Calculated properties

Nb₂ZrHfO₈ (No. 25), ε_biax = +1% in the (001) plane, all other strains zero
functional: PW91
elastic strain energy: 4.170 meV/atom
direction-averaged in-plane stress σip (positive for tension): 5.595 GPa

ZnF₂ (No. 225), external pressure of 2.5 GPa
functional: GGA-PBE
remark: doubtful: it includes the strain energy of another functional's geometry
relative enthalpy ΔH (vs. rutile phase): 122.1 meV/atom

Ni₆PtMn (No. 225)
functional: GGA-PBEsol
theoretical density: 11.04 g cm⁻³
average distance from each atom to its closest neighbor: 2.520 angstrom
a-axis lattice constant: 7.128 angstrom
avg. NN distance at the Mn site (12 neighbors): 2.520 angstrom

InGaAl2As2Sb2 (Pm)
functional: SevenNet-l3i5 (machine-learned potential)
enthalpy of formation: -0.25 eV atom⁻¹